{"compound": "C49 hafnium disilicide", "system": "structure optimized with r2SCAN, axes chosen so that b > a > c", "method": "LAK", "ballistic conductance per area (across the (001) plane) [×10¹⁵ S/m²]": 0.423, "ballistic conductance per area (across the (100) plane) [×10¹⁵ S/m²]": 0.368, "ballistic conductance per area (across the (010) plane) [×10¹⁵ S/m²]": 0.224, "ballistic conductance per area (across the (110) plane) [×10¹⁵ S/m²]": 0.362, "ballistic conductance per area (across the (101) plane) [×10¹⁵ S/m²]": 0.391, "ballistic conductance per area (across the (011) plane) [×10¹⁵ S/m²]": 0.416}
{"compound": "rock-salt lanthanum antimonide", "space_group": "#225", "system": "cell and coordinates from the r²SCAN meta-GGA", "method": "r²SCAN", "remark": "without dispersion, so weakly bound layers or chains may lie too far apart; its Fermi surface is small, so slight doping could change this greatly", "ballistic conductance per area (across the (001) plane) [×10¹⁵ S/m²]": 0.0236, "ballistic conductance per area (across the (110) plane) [×10¹⁵ S/m²]": 0.0247, "ballistic conductance per area (across the (111) plane) [×10¹⁵ S/m²]": 0.0251}